Crystal; Symmetry; Case; Theory; Remark; Result
Al3B5N8; P3m1, trigonal; -; PBE+D3; -; density of states within about 0.4 eV of the Fermi level 0.174 states/eV per atom
W2Sn2S5Te3; P3m1, trigonal; (0001) in-plane biaxial strain of +1%, no out-of-plane cell relaxation; LDA; -; density of states within about 0.4 eV of the Fermi level 0.241 states/eV per atom
TaRuN2; P-6, hexagonal; -; PBE; -; density of states within about 0.4 eV of the Fermi level 0.617 states/eV per atom
W3AlC2; P6_3/mmc, hexagonal; (0001) in-plane biaxial strain of +2.25%, no out-of-plane cell relaxation; LDA; -; "density of states within about 0.4 eV of the Fermi level 0.615 states/eV per atom; mean in-plane stress, positive in tension 12.74 GPa"
Cr3PO7; R3m; -; PBE; -; "density of states within about 0.4 eV of the Fermi level 0.296 states/eV per atom; spin polarisation near the Fermi level 99.61 %; largest spin moment on one atom 2.875 μB"
CuO; R-3m, rhombohedral; in the NiO lattice; PBEsol; -; density of states within about 0.4 eV of the Fermi level 0.724 states/eV per atom
Li4TaIr3O8; R-3m, rhombohedral; in the Li4TaCo3O8 lattice; LAK; doubtful; density of states within about 0.4 eV of the Fermi level 0.496 states/eV per atom
MoVS4; P-3m1, trigonal; -; LAK; -; "density of states within about 0.4 eV of the Fermi level 0.129 states/eV per atom; spin polarisation near the Fermi level -35.59 %; largest spin moment on one atom 0.979 μB"